{"compound": "Ti5Si", "space_group": "R32", "method": "r2SCAN meta-GGA", "shear modulus [GPa]": 53, "Young modulus [GPa]": 140}
{"compound": "CoAuO2", "space_group": "P63/mmc", "method": "derived from the RPA on the volume (on r2SCAN's orbitals)", "density (RPA) [g/cc]": 10.77}
{"compound": "Sc2WB6", "space_group": "R-3m", "method": "r2SCAN meta-GGA", "net magnetic moment μ [μ_B/atom]": 0.00}
{"compound": "AcInSeTe", "space_group": "I-4m2", "method": "optB86b-vdW", "enthalpy of formation [eV per atom]": -1.15}
{"compound": "HOPSc2", "space_group": "P3m1", "method": "r2SCAN+D4", "crystal density [g/cc]": 3.45, "energy above the convex hull of competing phases [meV atom⁻¹]": 87}
{"compound": "Co3Ga3Zn", "space_group": "P6_3/mmc", "method": "r2SCAN meta-GGA", "largest atomic magnetic moment [μ_B]": 1.40, "magnetization [T]": 0.41, "unsigned degree of spin polarisation at EF [%]": 24, "E(lowest non-FM order) − E(FM) [meV per magnetic atom]": 57}
{"compound": "AlBiPtSe4", "space_group": "Pnma", "method": "r2SCAN+rVV10", "crystal density [g/cc]": 6.90, "energy above the convex hull of competing phases [meV atom⁻¹]": 51, "cohesive energy Ec [eV per atom]": 3.91}
{"compound": "(210)-oriented PdRhSn surface", "space_group": "Pnma", "method": "r2SCAN meta-GGA", "specific surface energy [J m⁻²]": 1.33}
{"compound": "Fe2K2O9Si2", "space_group": "P-1", "method": "r2SCAN meta-GGA", "net magnetic moment μ [μ_B/atom]": 0.00}
{"compound": "FKO2Zn2", "space_group": "Cmc2_1", "method": "r2SCAN meta-GGA", "enthalpy of formation [eV per atom]": -1.94}
{"compound": "Al5Be4In4LiN20Si6", "space_group": "Pc", "method": "r2SCAN meta-GGA", "volume [Å³ per atom]": 10.2}
{"compound": "NbPd3Te3", "space_group": "P2_1/m", "method": "r2SCAN+rVV10", "enthalpy of formation [eV per atom]": -0.42}
{"compound": "BaMoAgP3", "space_group": "C2221", "method": "r2SCAN meta-GGA", "net magnetic moment μ [μ_B/atom]": 0.00}
{"compound": "Co2MnSi", "space_group": "Imm2", "system": "(010) surface", "method": "r2SCAN meta-GGA", "work function φ [eV]": 4.55}
{"compound": "PdAs2", "space_group": "Pnnm", "system": "no spin", "method": "r2SCAN+rVV10", "crystal density [g/cc]": 7.62, "cohesive energy Ec [eV per atom]": 3.85, "density of states at the Fermi energy [per eV per atom]": 0.249, "measured": "PdAs2 (pyrite, Pa-3): density 7.935 g/cm³ (298 K)"}
{"compound": "RhSb3Zn3", "space_group": "Pm", "method": "r2SCAN+rVV10", "crystal density [g/cc]": 7.52, "energy above the convex hull of competing phases [meV atom⁻¹]": 80, "cohesive energy Ec [eV per atom]": 2.94, "density of states at the Fermi energy [per eV per atom]": 0.27}
{"compound": "Co3Ni4Pt", "space_group": "Pmmm", "method": "r2SCAN meta-GGA", "enthalpy of formation [eV per atom]": -0.03}
{"compound": "(103)-oriented MoRuSi2Sm surface", "space_group": "I-4m2", "method": "DFT (PBEsol)", "specific surface energy [J m⁻²]": 1.82}
{"compound": "Fe2PdY2", "space_group": "I4/mmm", "method": "r2SCAN meta-GGA", "enthalpy of formation [eV per atom]": -0.11}
{"compound": "MgV2S4", "space_group": "Fd-3m", "method": "r2SCAN+rVV10", "enthalpy of formation [eV per atom]": -1.30}
{"compound": "(0001)-oriented BiFe9Ge4HfSi2 surface", "space_group": "R3m", "method": "r2SCAN meta-GGA", "specific surface energy [J m⁻²]": 0.69}
{"compound": "(111)-oriented O4Sr2 surface", "space_group": "Cmcm", "method": "r2SCAN meta-GGA", "remark": "perhaps lowered by a distortion", "specific surface energy [J m⁻²]": 0.42}
{"compound": "Bi3SbPo2Te4", "space_group": "R-3m", "method": "r2SCAN+rVV10", "shear modulus [GPa]": 19, "Young modulus [GPa]": 47}
{"compound": "Bi3Ni3Ti2", "space_group": "P3m1", "method": "r2SCAN+rVV10", "enthalpy of formation [eV per atom]": -0.13}
{"compound": "Cr3S12Sc2", "space_group": "C2/m", "method": "HSE06 hybrid DFT", "computed minimum direct band gap [eV]": 0.98}
{"compound": "CoCuInO4", "space_group": "Imma", "method": "r2SCAN+U", "crystal density [g/cc]": 6.54, "energy above the convex hull of competing phases [meV atom⁻¹]": 110}
{"compound": "InNO4Sr", "space_group": "P2_1/c", "method": "r2SCAN meta-GGA", "enthalpy of formation [eV per atom]": -1.66}
{"compound": "Mn3TiN3", "space_group": "Cmc21", "method": "r2SCAN meta-GGA", "computed energy gap [eV]": 0.00}
{"compound": "(100)-oriented ClLiLuN3O9 surface", "space_group": "P1", "method": "r2SCAN meta-GGA", "specific surface energy [J m⁻²]": 0.10}
{"compound": "O5Ru2Zn2", "space_group": "P1", "method": "r2SCAN meta-GGA", "crystal density [g/cc]": 6.72, "energy above the convex hull of competing phases [meV atom⁻¹]": 90, "cohesive energy Ec [eV per atom]": 4.54, "density of states at the Fermi energy [per eV per atom]": 0.25}
{"compound": "Bi2CrMoO6", "space_group": "R3", "method": "r2SCAN meta-GGA", "computed minimum direct band gap [eV]": 1.04}
{"compound": "CoCuIn2Se5", "space_group": "P1", "method": "r2SCAN+rVV10", "remark": "the magnetic order is undecided", "net magnetic moment μ [μ_B/atom]": 0.01}